DFT results

Crystal  Space group  Theory  Result
Pd2Au4Bi3  C2/m  r²SCAN  imaginary dielectric function ε2 (interband only) at 3 eV 15; imaginary dielectric function ε2 (interband only) at 5 eV 6.3
C3 In3 Ta2 Ti4  C2/c, no. 15  r²SCAN  mean net atomic charge of Ti from Bader analysis 1.47 e; mean net atomic charge of Ta from Bader analysis 1.31 e; mean net atomic charge of In from Bader analysis -0.74 e; mean net atomic charge of C from Bader analysis -2.10 e
Cu2 Ge1 P2 Si1 Zr2  P-4m2, no. 115  r²SCAN  modulus of the germanium nuclear quadrupole coupling e²Qq/h 60.0 MHz; highest Ge NQR frequency 9.99 MHz; silicon electric field gradient (Vzz) -5.68 ×10²¹ V/m²; EFG asymmetry parameter η at the Si site 0.00; phosphorus electric field gradient (Vzz) 3.50 ×10²¹ V/m²; EFG asymmetry parameter η at the P site 0.00
Cr2 V1 W3  P4/mmm, no. 123  r²SCAN  B0 286 GPa
Au2 La3 Zn3  Cmcm, no. 63  r²SCAN  imaginary dielectric function ε2 (interband only) at 0.5 eV 107; imaginary dielectric function ε2 (interband only) at 0.75 eV 70; imaginary dielectric function ε2 (interband only) at 1 eV 48; imaginary dielectric function ε2 (interband only) at 1.25 eV 30; imaginary dielectric function ε2 (interband only) at 1.5 eV 21; imaginary dielectric function ε2 (interband only) at 2 eV 12
I8 Ra1 Rb6  Fm-3m, no. 225  r2SCAN+rVV10  mean net atomic charge of Rb from Bader analysis 0.83 e; mean net atomic charge of Ra from Bader analysis 1.53 e; mean net atomic charge of I from Bader analysis -0.81 e
NiCrO3  P-1  r2SCAN+U  effective hole mass along a direction tilted 15° from the c axis 1.1 m0; hole mass mh at 17 degrees from [1−11] 2.7 m0; mh* (13° from b*) 4.7 m0
Cl8 Ge2 K1 Y1  P-1, no. 2  r2SCAN+rVV10  germanium electric field gradient (Vzz) -12.1 ×10²¹ V/m²; EFG asymmetry parameter η at the Ge site 0.38; modulus of the germanium nuclear quadrupole coupling e²Qq/h 57.3 MHz; highest Ge NQR frequency 9.43 MHz
Hf5 Sb1  C2/m, no. 12  r²SCAN  ρλ figure of merit along the worst transport axis 25.2 ×10⁻¹⁶ Ω m²
Cl5 In4 Tl1  I4/m, no. 87  r2SCAN+rVV10  VB1–VB2 splitting 0.54 eV
Nb1 S4  C2/c, no. 15  r2SCAN with spin–orbit coupling  spin-splitting energy ΔE (VB) 0.00 meV; k-linear spin-splitting coefficient of the valence band 0.00 eV Å; CB spin splitting 0.00 meV; spin-splitting parameter α of the conduction band 0.00 eV Å
K3SrCd2Cl9  P-3m1  r2SCAN with spin–orbit coupling  spin-splitting energy ΔE (VB) 0.00 meV; k-linear spin-splitting coefficient of the valence band 0.00 eV Å; CB spin splitting 0.00 meV; spin-splitting parameter α of the conduction band 0.00 eV Å
In1 N1 Ti1 Y2  P4/mmm, no. 123  r²SCAN  magnetic moment at the Y site 0.07 μ_B; magnetic moment at the Ti site 0.86 μ_B; magnetic moment at the In site -0.09 μ_B; magnetic moment at the N site -0.09 μ_B
Ba1 Sn1 Sr1  F-43m, no. 216  r²SCAN  V/N 47 A^3/atom
F4 Fr1 Mo1  P4/mbm, no. 127  r2SCAN+U  hole effective mass in the ab plane 47 m0; c-axis hole effective mass 23 m0
Co1 Ni3 Rh2  C2/m, no. 12  r²SCAN  density of states at the Fermi level 1.01 per eV per atom